Computed values

HfTaC2 (C2/m) (ordered, space group C2/m) was studied in r²SCAN, where its mass per unit volume equals 13.59 g/cm^3, its nearest-neighbor distance averaged over all atoms equals 2.254 Å, its unit-cell parameter a equals 10.16 Å, its lattice constant b equals 4.537 Å, its c lattice constant equals 6.431 Å and its conventional unit cell angle β equals 108.5 °. As measured, Ta0.5Hf0.5C (alloy, rock salt, Fm-3m) has a density of 13.6 g/cm³ (X-ray diffraction).

TiSi3C4 (P3m1) was studied in GGA-PBEsol, where its mass per unit volume equals 3.398 g/cm^3, its nearest-neighbor distance averaged over all atoms equals 1.908 Å, its unit-cell parameter a equals 3.127 Å, its c lattice constant equals 10.40 Å and its average of the 4 shortest interatomic distances from the Ti site equals 2.002 Å.

Within r²SCAN, HfZrTi2Se8 (C222) is found to have a mass per unit volume of 5.521 g/cm^3, a nearest-neighbor distance averaged over all atoms of 2.570 Å, a unit-cell parameter a of 7.373 Å, a lattice constant b of 11.03 Å, a c lattice constant of 7.374 Å and an average of the 3 shortest interatomic distances from the Se site of 2.604 Å.

ilmenite-type zinc metastannate was studied in GGA-PBE, where its mass per unit volume equals 6.458 g/cm^3, its nearest-neighbor distance averaged over all atoms equals 2.058 Å, its unit-cell parameter a equals 5.378 Å, its c lattice constant equals 14.29 Å and its shortest interatomic distance involving Sn equals 2.071 Å. As measured, ZnSnO3 (R-3) has a = 5.284, c = 14.091 Å (ilmenite, powder X-ray diffraction).

CaPbSn2O6 (I-42m) was studied in GGA-PBE, where its mass per unit volume equals 7.149 g/cm^3, its nearest-neighbor distance averaged over all atoms equals 2.178 Å, its unit-cell parameter a equals 5.689 Å, its c lattice constant equals 8.335 Å and its average of the 8 shortest interatomic distances from the Ca site equals 2.651 Å.

Within GGA-PBE, MgGeO2 (Cmc2_1) is found to have a mass per unit volume of 4.323 g/cm^3, a nearest-neighbor distance averaged over all atoms of 1.944 Å, a unit-cell parameter a of 4.313 Å, a lattice constant b of 4.602 Å, a c lattice constant of 9.982 Å and an average of the 5 shortest interatomic distances from the Mg site of 2.203 Å.

Within GGA-PBEsol, PbTi2SnS6 (P4/mmm) is found to have a mass per unit volume of 4.936 g/cm^3, a nearest-neighbor distance averaged over all atoms of 2.537 Å, a unit-cell parameter a of 4.691 Å, a c lattice constant of 9.389 Å and an average of the 2 shortest interatomic distances from the S site of 2.346 Å.

Al3GaN4 (Pm-3m) was studied in GGA-PBEsol, where its mass per unit volume equals 4.999 g/cm^3, its nearest-neighbor distance averaged over all atoms equals 2.047 Å, its unit-cell parameter a equals 4.095 Å and its average of the 6 shortest interatomic distances from the Al site equals 2.047 Å.

Within GGA-PBE, fcc chromium dihydride (remark: not the ground state) is found to have a mass per unit volume of 5.176 g/cm^3, a nearest-neighbor distance averaged over all atoms of 1.779 Å, a unit-cell parameter a of 4.108 Å and an average of the 8 shortest interatomic distances from the Cr site of 1.779 Å.

Within GGA-PBE, rutile-type tungsten dioxide is found to have a mass per unit volume of 10.56 g/cm^3, a nearest-neighbor distance averaged over all atoms of 1.985 Å, a unit-cell parameter a of 5.008 Å, a c lattice constant of 2.706 Å and an average of the 6 shortest interatomic distances from the W site of 2.036 Å. In the lab, WO2 (monoclinic, P21/c) shows a density of 10.8 g/cm³ (298 K).

PbCaHfSnO6 (F-43m) was studied in GGA-PBEsol, where its mass per unit volume equals 7.910 g/cm^3, its nearest-neighbor distance averaged over all atoms equals 2.200 Å, its unit-cell parameter a equals 8.132 Å and its average of the 12 shortest interatomic distances from the Pb site equals 2.875 Å.

Within GGA-PBEsol, TaNbBi2 (Imm2) is found to have a mass per unit volume of 12.85 g/cm^3, a nearest-neighbor distance averaged over all atoms of 2.850 Å, a unit-cell parameter a of 3.772 Å, a lattice constant b of 3.832 Å, a c lattice constant of 12.37 Å and an average of the 6 shortest interatomic distances from the Bi site of 2.856 Å.

Within GGA-PBEsol, GeSb2S4 (I-4m2) is found to have a mass per unit volume of 4.695 g/cm^3, a nearest-neighbor distance averaged over all atoms of 2.678 Å, a unit-cell parameter a of 5.418 Å, a c lattice constant of 10.71 Å and an average distance from the S site to its first coordination shell of 2.701 Å.

Within GGA-PBE, vanadium pentasulfide (I4/mmm) is found to have a mass per unit volume of 2.125 g/cm^3, a nearest-neighbor distance averaged over all atoms of 2.204 Å, a unit-cell parameter a of 6.132 Å, a c lattice constant of 10.90 Å and an average of the 2 shortest interatomic distances from the S site of 2.224 Å. Experiment gives V2S5 (phase not stated) a density of 3 g/cm³ (specific gravity).

Within GGA-PBEsol, rock-salt InN (Fm-3m) is found to have a mass per unit volume of 8.509 g/cm^3, a nearest-neighbor distance averaged over all atoms of 2.325 Å, a unit-cell parameter a of 4.650 Å and an average of the 6 shortest interatomic distances from the In site of 2.325 Å. In the lab, InN (hexagonal, P63mc) shows a density of 6.88 g/cm³ (298 K).

Within GGA-PBEsol, SnO2 (Pbca) is found to have a mass per unit volume of 6.549 g/cm^3, a nearest-neighbor distance averaged over all atoms of 2.053 Å, a unit-cell parameter a of 5.499 Å, a lattice constant b of 9.655 Å, a c lattice constant of 5.758 Å and an average of the 6 shortest interatomic distances from the Sn site of 2.071 Å. In the lab, SnO2 (tetragonal, P42/mnm) shows a density of 7 g/cm³.

Within GGA-PBEsol, Na2TaNbO6 (Amm2) is found to have a mass per unit volume of 4.185 g/cm^3, a nearest-neighbor distance averaged over all atoms of 1.949 Å, a unit-cell parameter a of 5.669 Å, a lattice constant b of 7.069 Å, a c lattice constant of 8.235 Å and an average of the 4 shortest interatomic distances from the Na site of 2.273 Å.

Within GGA-PBEsol, Sr2PbTiO6 (P4mm) is found to have a mass per unit volume of 6.204 g/cm^3, a nearest-neighbor distance averaged over all atoms of 2.089 Å, a unit-cell parameter a of 3.913 Å, a c lattice constant of 9.201 Å and a shortest interatomic distance involving Pb of 2.100 Å.

AlInC3N6 (R3c) was studied in GGA-PBEsol, where its mass per unit volume equals 3.212 g/cm^3, its nearest-neighbor distance averaged over all atoms equals 1.384 Å, its unit-cell parameter a equals 5.781 Å, its c lattice constant equals 28.06 Å and its average of the 6 shortest interatomic distances from the Al site equals 2.010 Å.

Within GGA-PBEsol, YAgOSe (R3m) is found to have a mass per unit volume of 6.687 g/cm^3, a nearest-neighbor distance averaged over all atoms of 2.440 Å, a unit-cell parameter a of 3.802 Å, a c lattice constant of 17.36 Å and an average of the 3 shortest interatomic distances from the Se site of 2.607 Å.

Ti4FeIr2Cu (R-3m) was studied in GGA-PBEsol, where its mass per unit volume equals 10.33 g/cm^3, its nearest-neighbor distance averaged over all atoms equals 2.596 Å, its unit-cell parameter a equals 4.291 Å, its c lattice constant equals 21.03 Å and its average of the 8 shortest interatomic distances from the Cu site equals 2.649 Å.

Within GGA-PBEsol, defect chalcopyrite HgIn2Te4 is found to have a mass per unit volume of 6.510 g/cm^3, a nearest-neighbor distance averaged over all atoms of 2.812 Å, a unit-cell parameter a of 6.225 Å, a c lattice constant of 12.38 Å and an average of the 4 shortest interatomic distances from the In site of 2.814 Å. Measurements on it find a density of 6.34 g/cm³ (tetragonal, chalcopyrite type, directly measured) and a = 6.186, c = 12.37 Å (defect chalcopyrite, 298 K, structure assignment marked uncertain).

Within rev-vdW-DF2, Mg2PBr (P-6m2) is found to have a mass per unit volume of 2.370 g/cm^3, a nearest-neighbor distance averaged over all atoms of 2.609 Å, a unit-cell parameter a of 4.343 Å, a c lattice constant of 20.52 Å and an average distance from the Mg site to its first coordination shell of 2.634 Å.

YIn5N6 (P-3m1) was studied in r²SCAN, where its mass per unit volume equals 7.954 g/cm^3, its nearest-neighbor distance averaged over all atoms equals 2.349 Å, its unit-cell parameter a equals 3.340 Å, its c lattice constant equals 16.14 Å and its average of the 6 shortest interatomic distances from the In site equals 2.347 Å.